[r²SCAN+rVV10] bare ruthenium(0001), full inhibitor layer of acetone (bound by acetone → C3H5O* + ½ H2), A = 1.57 nm², θ = 4.4 molecules nm⁻² (remark: this method missed its lab check on layers' densities and losses): mean reaction energy per molecule = -1.13 eV, reaction energy of putting back the most weakly held molecule = -0.85 eV
[rev-vdW-DF2//r²SCAN+rVV10] amorphous WO3 with 4.1 OH/nm² (model of the native oxide on W), full inhibitor layer of trimethoxy(propyl)silane (bound by Si(nPr)(OMe)3 + H* → SiC5H13O2* + CH4O), A = 1.46 nm², θ = 2.0 molecules nm⁻² (remark: r2SCAN+rVV10 missed its lab check on layers' densities and losses; one patch of a glass that a learned potential made): mean reaction energy per molecule = -0.65 eV, reaction energy of putting back the most weakly held molecule = -0.56 eV
[RPBE//r²SCAN+rVV10] bare molybdenum(110), full inhibitor layer of octylphosphonic acid (bound by OctPO3H2 → PC8H18O3* + ½ H2), A = 1.54 nm², θ = 5.9 molecules nm⁻² (remark: r2SCAN+rVV10 missed its lab check on layers' densities and losses): mean reaction energy per molecule = 0.08 eV, reaction energy of putting back the most weakly held molecule = 3.53 eV
[r²SCAN+rVV10] amorphous HfO2 with 6.7 OH per nm², full inhibitor layer of trichloro(propyl)silane (bound by Si(nPr)Cl3 + H* → SiC3H7Cl2* + HCl), 1.19 nm² cell, 2.5 molecules per nm² (remark: this method missed its lab check on layers' densities and losses; one patch of a glass that a learned potential made): mean reaction energy per molecule = -0.78 eV, reaction energy of putting back the most weakly held molecule = -0.56 eV
[optB88-vdW//r²SCAN+rVV10] bare tungsten(110), full inhibitor layer of benzaldehyde (bound by benzaldehyde → C7H5O* + ½ H2), A = 1.48 nm², θ = 2.0 molecules nm⁻² (remark: r2SCAN+rVV10 missed its lab check on layers' densities and losses): mean reaction energy per molecule = -3.24 eV, reaction energy of putting back the most weakly held molecule = -3.21 eV
[rev-vdW-DF2//r²SCAN+rVV10] amorphous Si3N4 with 4.3 NH2 and 4.3 NH per nm², full inhibitor layer of acetylacetone (enol) (bound by Hacac + NH2* → C5H7O2* + NH3), 1.16 nm² cell, 3.4 molecules per nm² (remark: r2SCAN+rVV10 missed its lab check on layers' densities and losses; one patch of a glass that a learned potential made; the slab has a lower form; this layer may not form): mean reaction energy per molecule = -0.21 eV, reaction energy of putting back the most weakly held molecule = 0.03 eV
[RPBE//r²SCAN+rVV10] bare Cu(111), full inhibitor layer of benzotriazole (bound by benzotriazole → C6H4N3* + ½ H2), 1.48 nm² cell, 4.7 molecules per nm² (remark: r2SCAN+rVV10 missed its lab check on layers' densities and losses): mean reaction energy per molecule = 0.74 eV, reaction energy of putting back the most weakly held molecule = 2.36 eV
[rev-vdW-DF2//r²SCAN+rVV10] amorphous SiO2 with 4.1 OH/nm², full inhibitor layer of butylamine (bound by BuNH2 + OH* → C4H10N* + H2O), A = 1.45 nm², θ = 3.4 molecules nm⁻² (remark: r2SCAN+rVV10 missed its lab check on layers' densities and losses; one patch of a glass that a learned potential made; the full layer is unfavourable at 200 °C and 100 Pa; the slab has a lower form; this layer may not form): mean reaction energy per molecule = 0.16 eV, reaction energy of putting back the most weakly held molecule = 0.31 eV
[optB88-vdW//r²SCAN+rVV10] amorphous Al2O3 with 7.2 OH/nm², full inhibitor layer of dichlorodimethylsilane (bound by SiMe2Cl2 + H* → SiC2H6Cl* + HCl), A = 1.11 nm², θ = 3.6 molecules nm⁻² (remark: r2SCAN+rVV10 missed its lab check on layers' densities and losses; one patch of a glass that a learned potential made; the slab has a lower form): mean reaction energy per molecule = -0.56 eV, reaction energy of putting back the most weakly held molecule = -0.11 eV